DFT results

Calculations on K in an interstitial position in alpha-quartz SiO2 (charge +1, atom: Si with 4 O at 1.59 to 1.64 Å, 3.0 Å from the defect) with DFT (r2SCAN) yield a ground-state Bader charge of Si of 3.23 e and a Δq_Bader(Si) relative to the pristine bulk of 0.00 e.